* rhombohedral GeCdZn$_{4}$O$_{6}$ [R3, no. 146]: CHGNet 0.3.0 (machine-learned potential) lowest optical phonon at the zone centre (negative if imaginary) 53.60 cm⁻¹
* tetragonal TaGeSi [I4mm, no. 107], lattice parameters set to WGeSi values: PBE lowest optical phonon at the zone centre (negative if imaginary) 200.3 cm⁻¹
* rocksalt GeC [Fm$\bar{3}$m, no. 225], biaxially strained by +3% in the (001) plane: PET-OMat-S (machine-learned potential) lowest optical phonon at the zone centre (negative if imaginary) -197.1 cm⁻¹
* hexagonal vanadium molybdenum nitride VMo$_{2}$N$_{3}$ [P$\bar{6}$m2, no. 187]: MACE-MPA-0 (machine-learned potential) lowest optical phonon at the zone centre (negative if imaginary) 74.87 cm⁻¹
* tetragonal tin silicide SnSi$_{3}$ [P$\bar{4}$m2, no. 115], under biaxial strain of +2% in the (110) plane, other dimensions fixed: GFN1-xTB (tight binding) lowest optical phonon at the zone centre (negative if imaginary) 86.14 cm⁻¹
* CuPt-ordered InGaP$_{2}$ [R3m, no. 160], biaxially strained by +3% in the (0001) plane: GFN1-xTB (tight binding) lowest optical phonon at the zone centre (negative if imaginary) 55.99 cm⁻¹
* trigonal Ge$_{3}$Sn [P3m1, no. 156]: GFN1-xTB (tight binding) lowest optical phonon at the zone centre (negative if imaginary) 28.63 cm⁻¹
* rhombohedral yttrium scandium indium nitride YSc$_{5}$In$_{2}$N$_{8}$ [R3m, no. 160]: SevenNet-l3i5+D3(BJ) (machine-learned potential) lowest optical phonon at the zone centre (negative if imaginary) 62.15 cm⁻¹